{"formula": "Ba2HfTiO6", "sg": "Fm-3m", "xc": "DFT (r2SCAN)", "energy of formation [eV/atom]": -3.5}
{"formula": "Ge3 La4", "sg": "I-43d", "xc": "DFT-PBE", "energy of formation [eV/atom]": -0.8}